DFT results

PBEsol + defect scattering theory predicts that Cl on Au's site in AuAl2 (space group Fm-3m) (remark: not checked against measurements; spin-orbit coupling would change it) has a residual resistivity per atomic percent in the dilute limit of 15.3 μΩ cm per at.%.

transition-state theory on optB88-vdW//r²SCAN+rVV10 gives the reaction [C4H9O3P]H* + Hf(NMe2)4 → [C4H9O3P]Hf(NMe2)3* + HNMe2 (Hf(NMe2)4 = tetrakis(dimethylamido)hafnium) at a full inhibitor layer of butylphosphonic acid (bound by BuPO3H2 + OH* → PC4H10O3* + H2O; 0.7 per nm²) on methylated amorphous SiO2 (a model of SiOCH), with 2.8 Si-CH3 and 1.4 OH per nm² (1.45 nm² cell, gas at 10 Pa) (remark: not checked against measurements; from a constrained structure, not a true saddle; one patch of a glass that a learned potential made; the slab may have a lower form; with estimated vibrations) a log10(k/s⁻¹) from the adsorbed state at 250 °C of 12.0, a common logarithm of the rate coefficient for the reverse process (per second) at 250 °C of -2.1 and a log10 of the reaction probability per surface collision at 250 °C of 0.0.

DFT-r2SCAN gives interstitial H in amorphous Ga2O3 (180-atom sample no. 6) (remark: a learned potential made the glass; not checked against measurements) an average energy across every O site relative to the most stable form found, +1 charge state of 1.24 eV and a spread (standard deviation) of the site energies over all O sites, charge state +1 of 0.43 eV.

rev-vdW-DF2 gives the reaction Pt(MeCp)(CH3)* → Pt(MeCp)* + CH3* on Si-terminated PtSi(011) (axes b < a < c) (remark: this method puts whole depositions too far uphill) a reaction energy for separately adsorbed reactants and products of -1.20 eV.

ωB97M-V/SMD//B3LYP-D4 with no outer waters and a literature proton hydration energy predicts that the aqueous equilibrium C7H7N2⁺ ⇌ C7H6N2 + H⁺ (ligand, in any protonation state: benzimidazole) (remark: this method missed its lab check; the method's mean absolute error on like measurements is 3.0 log units) has a pK_a at 25 °C of 2.7 and a Δ$_r$G⦵(25 °C) of 15.6 kJ mol⁻¹.

r²SCAN+rVV10//rev-vdW-DF2 predicts that the surface reaction of acac ligands with adsorbed NH$_3$ to adsorbed Hacac and NH$_2$ on Mo(321) (Hacac: acetylacetone (enol), acac: acetylacetonate) (remark: not checked against measurements) has a reaction energy for separately adsorbed reactants and products of -0.10 eV.

binary-encounter-Bethe (BEB) theory on Hartree-Fock orbitals with an ωB97M-V threshold gives gaseous MoOCl(NEtMe) (name: chloro(ethylmethylamido)oxomolybdenum) (remark: not checked against measurements; its ionization threshold is unsure; Hartree-Fock's electronic state may differ from DFT's; a ground state's spin is unsure) an electron-impact total ionization cross section (TICS) at 8 eV of 0.0133 Å², an electron-impact total ionization cross section (TICS) at 10 eV of 0.201 Å², an electron-impact total ionization cross section (TICS) at 12 eV of 0.531 Å², an electron-impact total ionization cross section (TICS) at 15 eV of 1.97 Å², an electron-impact total ionization cross section (TICS) at 20 eV of 5.80 Å² and an electron-impact total ionization cross section (TICS) at 30 eV of 11.6 Å².

r²SCAN+rVV10 gives a C atom (in C3H9Si; bonded to 3 H and Si; one of 3 alike) of the adsorbed product of the step O-H* + SiMe3(NMe2) → O-SiMe3* + HNMe2 on hydroxylated monoclinic HfO$_2$(001) surface (7.6 bridging OH/nm²) (coverage 0.95 × 10¹⁴ cm⁻²) (remark: the product may have lower forms) a C–H bond length of 1.09 Å, a C–Si bond length of 1.87 Å and a height above the topmost non-hydrogen atom of the adsorbate-free surface of 2.3 Å.